DFT results

Compound	System	Functional	Lowest Wiberg index between cobalt and a hydroxo ligand	Greatest Wiberg bond index from Co to a hydroxido ligand	Co–O(water) Wiberg bond order
[Co(OH)3(H2O)3](aq)	octahedral, S = 0	ωB97M-V/SMD//B3LYP-D4 with no outer waters	0.54	0.55	0.22